Ca$_{2}$SiO$_{4}$ (P2$_{1}$/m, No. 11)
functional: r2SCAN meta-GGA
electron effective mass: 0.48 m_0